Calculations on rhombohedral GeBi₂Se₄ [R3̄m, no. 166] (at 1.5 GPa) with rVV10 yield a min. optical phonon freq. at Γ (imag. as negative) of 34.06 cm⁻¹.
Calculations on trigonal Al₉IrMo₂ [P312, no. 149] with MS-PBEl yield a DOS near EF (about ±0.4 eV) of 0.320 states/eV per atom.
Calculations on monoclinic Ca₂Cs₄Te₃S [Cm, no. 8] with PBEsol yield a theoretical Eg (direct) of 2.535 eV.
With HSE06, we obtain for trigonal Cu₂MgSe₂ [P3̄m1, no. 164] a ΔHf of -0.69 eV/atom.
With r2SCAN, we obtain for rhombohedral Zn₃SnSe₄ [R3m, no. 160] a ΔHf of -0.64 eV/atom.
With PBEsol, we obtain for Sc6Co3InGa2 [Cmmm] an alloy formation enthalpy from the P4/mmm parent compounds Sc₂CoIn and Sc₂CoGa of 14.12 meV per atom, a Poisson's ratio νH in the Hill approximation of 0.282, a polycrystalline longitudinal elastic wave velocity vl of 5.385 km s⁻¹, a S-wave velocity of the polycrystalline material of 2.968 km s⁻¹ and an elastic-constant Debye temperature TD of 382.4 K.
Calculations on rhombohedral MoTaCN [R3m, no. 160] with PBEsol yield a ΔHf of -0.55 eV/atom.
Calculations on orthorhombic SnNbTi₂ [Ama2, no. 40] with MACE-MPA-0 (machine-learned potential) yield a compression modulus of 121 GPa.
Calculations on monoclinic InTl₃K₂I₆ [C2, no. 5] with PBEsol (remark: doubtful) yield a me* of 0.48 m_e.
Calculations on rhombohedral RuLaBa₂O₆ [R3̄, no. 148] (+1% uniaxial strain along [11-20]) with PBEsol (remark: not the ground state) yield a net spin moment of 0.30 μ_B/atom.
With PBEsol, we obtain for chalcopyrite magnesium silicon phosphide [I4̄2d, no. 122] (-2.25% uniaxial strain along [001]) an E_strain of 0.945 meV per atom and a uniaxial stress (tension positive) of -0.619 GPa.
Calculations on Te3SeO8 [C2] (at 2 GPa) with PET-MAD-S 1.6 (machine-learned potential) (remark: without LO-TO splitting) yield an ω_max(Γ) of 812 cm⁻¹.